Calculations on an O vacancy decorated with 2 F atoms close to the a-Al<sub>2</sub>O<sub>3</sub>/bixbyite-In<sub>2</sub>O<sub>3</sub>(001) interface (site in bixbyite In<sub>2</sub>O<sub>3</sub>, depth 0.0 Å, origin at interface 1) with DFT (r2SCAN) (remark: one site in one model; shallow levels aren't counted) yield a stable charge across the gap of bixbyite In2O3 of 0.00 e.